Simulation summary

We ran r²SCAN on Hg substituting for Ga in YCoGa in P31m (1 in 9) (remark: doubtful: the cells may differ in a second way, such as a distortion that only some of them made, so their differences needn't come from the stated change) and found that its lattice constant a is 6.950 Å, its c-axis lattice parameter is 3.781 Å and its mean dopant-site bond length (CN = 12) is 2.964 Å.

When an Au atom occupying a Zn lattice site (AuZn) in tetragonal Zn₂Ba₂AsSbF₂ in P4mm, #99 (1-in-8 replacement) is calculated with r²SCAN, the lattice constant a is 4.322 Å, the c-axis lattice parameter is 9.783 Å, the mean dopant-site bond length (CN = 8) is 2.870 Å and the volumetric strain based on volume per atom is 0.115 %.

When monoclinic La₄N₂O₃ in C2/m, #12 is calculated with HSE, the lattice constant a is 12.18 Å, the unit-cell parameter b is 3.683 Å, the c-axis lattice parameter is 9.371 Å, the ρ_calc is 6.069 g cm⁻³, the average nearest-neighbor distance ⟨d_NN⟩ is 2.396 Å and the interaxial angle β in the conventional cell is 124.7 degrees.

We ran HSE on orthorhombic Sc₂PAsO₈ in Cmmm, #65 and found that its lattice constant a is 6.280 Å, its unit-cell parameter b is 6.650 Å, its c-axis lattice parameter is 5.743 Å, its ρ_calc is 4.484 g cm⁻³, its average nearest-neighbor distance ⟨d_NN⟩ is 1.784 Å and its average bond length from As to its 6 closest atoms is 1.861 Å.

We ran r²SCAN on a Sc atom occupying a W lattice site (ScW) in hexagonal Rh₃W in P6₃/mmc, #194 (1-in-6 replacement) and found that its lattice constant a is 5.469 Å, its c-axis lattice parameter is 4.366 Å, its mean dopant-site bond length (CN = 12) is 2.752 Å and its volumetric strain based on volume per atom is 0.700 %.

When a Cu atom occupying a Ru lattice site (CuRu) (site 3 of 3) in rhombohedral CoRh₃Ru₃ in R3m, #160 (8.33% Cu-doped) is calculated with GGA-PBEsol, the lattice constant a is 2.650 Å, the c-axis lattice parameter is 45.05 Å, the mean dopant-site bond length (CN = 12) is 2.659 Å and the volumetric strain based on volume per atom is -0.367 %.

We ran r²SCAN on rhombohedral Pd₄Yb₃ in R-3, #148 (remark: doubtful) and found that its lattice constant a is 13.02 Å.

We ran r²SCAN on rhombohedral Al₄CuTi₂ in R3m, #160 and found that its lattice constant a is 2.826 Å, its c-axis lattice parameter is 47.41 Å, its ρ_calc is 4.058 g cm⁻³, its average nearest-neighbor distance ⟨d_NN⟩ is 2.740 Å and its shortest nearest-neighbor distance is 2.576 Å.

We ran r²SCAN on B substituting for N (next to 6 V) in NbVN2 in P-6m2 (1 in 24) and found that its lattice constant a is 2.892 Å, its c-axis lattice parameter is 16.02 Å, its mean dopant-site bond length (CN = 6) is 2.108 Å and its volumetric strain based on volume per atom is 0.511 %.

We ran GGA-PBEsol on a Fe atom occupying a vanadium lattice site (Fe_V) in D022 vanadium trialuminide (11.1% Fe-doped) and found that its lattice constant a is 3.744 Å, its c-axis lattice parameter is 8.192 Å, its mean dopant-site bond length (CN = 12) is 2.722 Å and its volumetric strain based on volume per atom is -0.473 %.

When Ru2PtNiAl4 in P4/mmm is calculated with GGA-PBEsol, the lattice constant a is 4.250 Å, the c-axis lattice parameter is 5.807 Å, the ρ_calc is 8.928 g cm⁻³, the average nearest-neighbor distance ⟨d_NN⟩ is 2.559 Å and the average bond length from Ni to its 8 closest atoms is 2.604 Å.

We ran GGA-PBEsol on trigonal Ni₃PdPt₂ in P3m1, #156 and found that its lattice constant a is 2.665 Å, its c-axis lattice parameter is 12.63 Å, its ρ_calc is 14.38 g cm⁻³, its average nearest-neighbor distance ⟨d_NN⟩ is 2.532 Å and its shortest nearest-neighbor distance is 2.412 Å.

We ran GGA-PBEsol on B2 AlGd in Pm-3m, #221 and found that its lattice constant a is 3.582 Å, its ρ_calc is 6.656 g cm⁻³, its average nearest-neighbor distance ⟨d_NN⟩ is 3.102 Å and its shortest nearest-neighbor distance is 3.102 Å. Measurements on it find a = 3.721 Å (CsCl type, X-ray diffraction) and a density of 5.937 g/cm³ (cubic, X-ray density).

When a Co atom occupying a Fe lattice site (CoFe) in orthorhombic FeMnGe in Pmmn, #59 (1-in-8 replacement) is calculated with r²SCAN, the lattice constant a is 3.120 Å, the unit-cell parameter b is 3.904 Å, the c-axis lattice parameter is 6.582 Å, the mean dopant-site bond length (CN = 10) is 2.542 Å and the volumetric strain based on volume per atom is -0.086 %.

When cubic Pt₇Cr in Fm-3m, #225 is calculated with GGA-PBEsol, the lattice constant a is 7.794 Å.

When a Cl atom occupying a S lattice site (ClS) in tetragonal ordered FeS₀.₅Se₀.₅ in P4mm, #99 (1-in-8 replacement) is calculated with r2SCAN+rVV10 (remark: doubtful), the lattice constant a is 3.601 Å, the c-axis lattice parameter is 5.212 Å and the volumetric strain based on volume per atom is -0.100 %.

We ran r²SCAN on tetragonal PtRh₉Ir₂ in P4/mmm, #123 and found that its lattice constant a is 3.817 Å and its c-axis lattice parameter is 11.47 Å.

We ran r²SCAN on orthorhombic SnPb₃Se₃Te in Amm2, #38 and found that its lattice constant a is 4.404 Å, its unit-cell parameter b is 12.47 Å and its c-axis lattice parameter is 8.807 Å.

We ran r²SCAN on monoclinic GaCaI₃ in C2/m, #12 and found that its lattice constant a is 7.923 Å, its unit-cell parameter b is 13.79 Å, its c-axis lattice parameter is 8.014 Å, its ρ_calc is 3.924 g cm⁻³, its average nearest-neighbor distance ⟨d_NN⟩ is 3.158 Å and its interaxial angle β in the conventional cell is 108.4 degrees.

We ran r²SCAN on tetragonal Ga₇CuBa₂ in P4mm, #99 and found that its lattice constant a is 4.497 Å and its c-axis lattice parameter is 10.81 Å.

When a P atom occupying a B lattice site (PB) (site 1 of 4) in orthorhombic NiFe₅B₆ in Amm2, #38 (1-in-18 replacement) is calculated with GGA-PBEsol, the lattice constant a is 9.293 Å, the unit-cell parameter b is 2.779 Å, the c-axis lattice parameter is 7.281 Å, the mean dopant-site bond length (CN = 9) is 2.146 Å and the volumetric strain based on volume per atom is 1.766 %.

We ran r²SCAN on trigonal CrCdTlCl₆ in P312, #149 and found that its lattice constant a is 6.527 Å and its c-axis lattice parameter is 6.998 Å.

We ran r²SCAN on a Zn atom occupying an Al lattice site (ZnAl) in cubic ordered Hf₀.₅Ti₀.₅Al₂ in F-43m, #216 (1-in-32 replacement) and found that its lattice constant a is 7.335 Å, its mean dopant-site bond length (CN = 6) is 2.554 Å and its volumetric strain based on volume per atom is -0.299 %.

We ran GGA-PBEsol on Sb substituting for Ni (site 2 of 2) in CaNi4O8 in R-3m (1 in 8) and found that its lattice constant a is 5.766 Å, its c-axis lattice parameter is 16.54 Å, its mean dopant-site bond length (CN = 6) is 1.996 Å and its volumetric strain based on volume per atom is 4.088 %.

We ran r²SCAN on an Al atom occupying a Ge lattice site (AlGe) in hexagonal PtZrGe in P6₃mc, #186 (1-in-12 replacement) and found that its lattice constant a is 4.294 Å, its c-axis lattice parameter is 6.758 Å, its mean dopant-site bond length (CN = 10) is 2.830 Å and its volumetric strain based on volume per atom is 0.004 %.

When trigonal V₃Sr₂BaO₉ in P-3m1, #164 is calculated with r²SCAN, the lattice constant a is 5.462 Å, the c-axis lattice parameter is 6.683 Å, the average bond length from Ba to its 12 closest atoms is 2.745 Å and the average bond length from Sr to its 12 closest atoms is 2.723 Å.

We ran r²SCAN on an In atom occupying a Ge lattice site (InGe) in a sheet of SnGeTe₃ (1-in-6 replacement) and found that its lattice constant a is 7.209 Å, its thickness t measured between outermost atomic centres is 4.044 Å, its mean dopant-site bond length (CN = 4) is 2.720 Å and its ΔA_atom/A_atom is 0.737 %.

We ran r²SCAN on an Au atom occupying a Hg lattice site (AuHg) (site 1 of 2) in monoclinic ordered Mg₀.₂Cd₀.₄Hg₀.₄Te in Cm, #8 (1-in-6 replacement) and found that its lattice constant a is 15.29 Å, its unit-cell parameter b is 4.604 Å, its c-axis lattice parameter is 11.29 Å, its mean dopant-site bond length (CN = 4) is 2.733 Å and its volumetric strain based on volume per atom is -1.189 %.

When a Br atom occupying a N lattice site (BrN) in rhombohedral Al₆C₃N₂ in R-3m, #166 (1-in-8 replacement) is calculated with r²SCAN, the lattice constant a is 3.301 Å, the c-axis lattice parameter is 40.76 Å and the volumetric strain based on volume per atom is 4.040 %.

We ran r²SCAN on monoclinic Pt₄Y₃Ge₄ in C2/m, #12 and found that its lattice constant a is 8.221 Å, its unit-cell parameter b is 13.82 Å and its c-axis lattice parameter is 4.179 Å.

We ran r²SCAN on MgPtAu6 in C2/m and found that its lattice constant a is 5.709 Å, its unit-cell parameter b is 5.709 Å and its c-axis lattice parameter is 8.867 Å.

We ran r²SCAN on Cd substituting for Zn (site 3 of 5) in Ba2AgZn7 in P-4m2 (1 in 28) (remark: doubtful: the k-mesh, or the interpolation on it, may be too coarse) and found that its lattice constant a is 4.560 Å and its c-axis lattice parameter is 10.79 Å.